Computed values

The reaction Sc* + 3 F* + 3 Hacac(g) → Sc vacancy + Sc(acac)3(g) + 3 HF(g) at a top Sc atom (originally bonded to 5 F) on ScF3(100) at its fivefold site (surface unit cell of 1.62 nm²) was studied in HSE06-D3(BJ)//r²SCAN+rVV10 (remark: r2SCAN+rVV10 missed its lab check on which materials etch; the vacancy's form may be peculiar to r2SCAN+rVV10), where its energy change of the overall reaction per etched atom equals 4.50 eV.
The reaction Ni* + 2 Hacnac(g) → Ni vacancy holding 2 H + Ni(acnac)2(g) (acnac = 4-iminopent-2-en-2-olate) at a top Ni atom (originally bonded to 5 O) on bare NiO(100) (1.38 nm² cell) was studied in r²SCAN+rVV10 (remark: this method missed its lab check on which materials etch), where its energy change of the overall reaction per etched atom equals -0.36 eV.